Simulation summary

| Compound | Space group | System | Method | Remark | Result |
|---|---|---|---|---|---|
| BaCaMo4O8 | Amm2 | - | r²SCAN | - | enthalpy of formation -2.08 eV/atom |
| NiO$_2$F$_2$ | No. 2 | +2.4% uniaxial strain parallel to [010] | HISS | - | computed E$_g$^dir 2.696 eV |
| InAlBP₃ | Cm, no. 8 | in the unit cell of InAlBAs₃ | GW (G0W0@PBEsol) | - | computed E$_g$^dir 1.501 eV |
| TiPtPd2 | P4/mmm | - | HSEsol+SOC | - | softest optical mode frequency at q = 0 (negative if unstable) 126.4 cm^-1 |
| In$_2$Al$_2$N$_3$As | No. 35 | at 3 gigapascals | MS2 | - | computed bandgap energy 0.00 eV |
| Ga$_3$Al$_4$As$_7$ | No. 119 | - | GGA-PBEsol | - | enthalpy of formation -0.38 eV/atom |
| FrCsPtH$_2$ | No. 63 | - | PET-MAD-S 1.6 (machine-learned potential) | doubtful: it relaxed to a cell whose proportions differ from the given one's by over 8% | shear modulus (VRH average) 5.96 GPa; modulus of elasticity (Hill average) 14.27 GPa; max. Γ phonon freq. (computed cell) 2032 cm^-1; Poisson's ratio from the Hill-averaged bulk and shear moduli 0.196; longitudinal sound speed in the polycrystalline material 1.566 km/s; speed of sound (shear waves, polycrystal) 0.963 km/s |
| ThNBr | No. 129 | - | rVV10+U | - | atomic volume 21.8 Å^3/atom |